Calculated properties

| Compound | Symmetry | Case | experimental value | Functional | Remark | Result |
|---|---|---|---|---|---|---|
| B27 TiSi (001) surface | - | 5.0 Å slab | - | LDA | - | electronic DOS in a window of about ±0.2 eV centered on the Fermi energy 1.255 states/eV per atom |
| TiSiC2 | P3m1 | (11-20) surface, 6.4 Å film | - | PET-OMAD-S+D3(BJ) (machine-learned potential) | - | specific surface energy 2.55 J/m² |
| WMoS3Se | Pm | freestanding sheet, layer number N = 1 | - | HSE06@PBE | doubtful | VBM depth below vacuum 6.00 eV |
| Zn3SeTe2 (11-20) surface | P3m1 | 4.3 Å slab | - | r²SCAN | - | calculated electronic band gap 2.89 eV |
| HfZrO4 (010) surface | Pmmn | 3.6 Å slab | - | HSE06@PBE | - | calculated electronic band gap 5.54 eV |
| SnSiO4 | P21/c | - | - | GGA-PBEsol | - | cell volume per atom 9.8 Å^3/atom |
| In2NAs | R3m | under -2% of biaxial strain in the (0001) plane (on the ordered crystal's own axes) | - | GGA-PBE | - | a-axis length 3.847 angstrom; c lattice constant 20.27 angstrom |
| Ba2SrPbHf4O12 | I4/mmm | - | - | SevenNet-l3i5 (machine-learned potential) | - | cell volume per atom 14.6 Å^3/atom |
| bcc Fe (001) surface | Im-3m | 9.8 Å slab | Fe (Im-3m): mean surface energy 2.1 J/m² (generally measured just below the melting point) | optB88-vdW | doubtful: it includes the strain energy of another functional's geometry | specific surface energy 2.80 J/m² |
| Zn5S2Se2Te (11-20) surface | R3m | 4.0 Å slab | - | GGA-PBEsol | - | specific surface energy 0.29 J/m² |
| alpha-quartz SiO2 | P3221 | - | band gap 9.0 eV (quartz, approximate) | PBE+D3(BJ) | - | calculated electronic band gap 5.67 eV |
| Pd2Si | P31m | substitutional germanium on the silicon site (GeSi) (site 2 of 2), 1-in-9 replacement | - | PBE+rVV10L | - | electronic DOS in a window of about ±0.4 eV centered on the Fermi energy 0.224 states/eV per atom |
| CoNiSi4 | P4/mmm | neutral Si vacancy, 24-atom cell | - | GGA-PBE | - | electronic DOS in a window of about ±0.4 eV centered on the Fermi energy 0.311 states/eV per atom |
| PdNiGe2 | Pmc21 | - | - | GGA-PBEsol | - | electronic DOS in a window of about ±0.2 eV centered on the Fermi energy 0.303 states/eV per atom |
| Ga2Al3Sb5 | Cm | neutral aluminum antisite on the gallium site (AlGa) (site 2 of 2), 30-atom supercell | - | GGA-PBE | - | mean outward displacement of first-shell atoms from the defect site 0.004 angstrom; maximum host-atom displacement 0.004 angstrom |
| LaHg2 | P6/mmm | substitutional strontium on the lanthanum site (SrLa), doped at 1 in 12, biaxially strained by -3% in the (0001) plane | - | r²SCAN | - | ΔE_sub -0.03 eV |
| LaB4C2 | Amm2 | - | - | GGA-PBE | - | a-axis length 3.965 angstrom; lattice parameter b 6.001 angstrom; c lattice constant 5.679 angstrom |
| Janus PtSSe | - | - | - | PBE+D3(BJ) | - | E_form -0.41 eV per atom |
| NiCuAl3 | P3m1 | - | - | PET-OMat-S (machine-learned potential) | - | bulk elastic modulus 120 GPa |
| FeNiSi2 (001) surface | P21 | 4.5 Å slab | - | PET-OMat-S (machine-learned potential) | - | specific surface energy 1.55 J/m² |
| TiMoCo2Si2 | Pmn21 | (100) surface, 3.6 Å film | - | r²SCAN | doubtful: it includes the strain energy of another functional's geometry | specific surface energy 2.82 J/m² |
| β-SbO2 | C2/c | - | Sb2O4 (phase not stated): formation enthalpy -213 kcal/mol (298 K) | GGA-PBEsol | - | E_form -1.41 eV per atom |
| wurtzite SiGe (11-20) surface | P63mc | slab thickness 3.9 Å, H-passivated | - | GGA-PBEsol | - | E_vac − E_CBM 2.62 eV |
| theta-Al2Cu | - | - | - | GGA-PBEsol | - | electronic DOS in a window of about ±0.2 eV centered on the Fermi energy 0.343 states/eV per atom |